{"compound": "oxygen in tantalum at 400 K", "method": "r2SCAN", "grain boundary segregation free energy [eV]": -1.443, "E_seg at the most stable site [eV]": -1.336, "solute relaxation volume [Å³]": 6.415}
{"compound": "1L-PtS2/1L-ZrNBr", "method": "HSE06 with r2SCAN's spin-orbit shift", "theoretical energy gap of ZrNBr [eV]": 2.579, "theoretical energy gap of PtS2 [eV]": 2.621}